First-principles data

1. Pt-Au-Mg compound PtAu4Mg4 (I4/mmm): r2SCAN density of electronic states g(E) within roughly 0.2 eV on either side of the Fermi level 0.316 states/eV per atom
2. barium cobalt oxide (BaCo3O4) (Cmmm): AM05 (remark: doubtful: it includes the strain energy of another functional's geometry) ΔE_f -1.18 eV per atom